Computed values

Formula & Symmetry & Theory & Formation energy per atom [eV/atom] \\
\hline
K2PbHfO4 & P-3m1 & PBEsol & -1.6 \\